Computed values

compound, space group, case, method, remark, result
Au4Cr, I4/m, "(1 1 0)-oriented surface, 13.9 Å film", DFT-LDA, -, magnetic moment 0.77 μ_B/atom
fcc copper, -, -, DFT (r2SCAN), -, electronic density of states near the Fermi level (within about 0.4 eV) 0.274 states/eV per atom
IrPt2Cu3, P3m1, "Ga substituting for Pt (next to 6 Cu and 6 Pt), 25% Ga", DFT (PBEsol), doubtful, net spin magnetisation per cell 0.009 μB
BaNiS2, P4/nmm, "(100) surface, 4.3 Å film", DFT (r2SCAN), doubtful: it includes the strain energy of another functional's geometry, surface energy σ 0.64 J m-2
RuCo, -, "(001) film, about 12 Å thick", DFT (r2SCAN), -, magnetic moment 0.84 μ_B/atom
NbSSe, -, "Br on the Se site (Br_{Se}) in a sheet, 14.3% Br", DFT (PBE), doubtful, electron work function 5.90 eV
MoPt2-type Pt2V, -, "(0 0 1)-oriented surface, 8.4 Å film", DFT (r2SCAN), -, electronic density of states near the Fermi level (within about 0.2 eV) 1.248 states/eV per atom
ReVSi4, C2/m, -, PET-OMat-S (machine-learned potential), -, softest optical mode frequency at q = 0 (negative if unstable) 172.8 cm-1